Calculated properties

vdW-DF3-opt2 gives orthorhombic C₂H₃P in Cmc2₁, #36 a theoretical minimum direct energy gap of 3.058 eV.

DFT (PBEsol) gives tetragonal CoIrZr₂ in P4/mmm, #123 a volume per atom of 16.7 Å^3/atom.

SG4 gives monoclinic TiGa₄O₈ in C2/m, #12 a theoretical band gap Eg of 2.52 eV.

DFT (r2SCAN) predicts that orthorhombic BeSiAs₂ in Amm2, #38 has a volume per atom of 19.0 Å^3/atom.